amorphous Ga-Zn mixed oxide with a molar Ga-to-Zn ratio of 1:2, Zn atom (bonded to 3 O; 2.41 Å from the defect) at an O vacancy (charge +2; the missing O was bonded to 4 Zn; nearest metals Zn at 1.9 Å, Zn at 2.1 Å, Zn at 2.4 Å, Zn at 3.0 Å and Zn at 3.3 Å) by r²SCAN (remark: such values missed their lab check; a learned potential made the glass; the sign means little, as η is near 1) => ⁶⁷Zn quadrupolar coupling constant C_Q 45.6 MHz, electric field gradient asymmetry parameter 0.93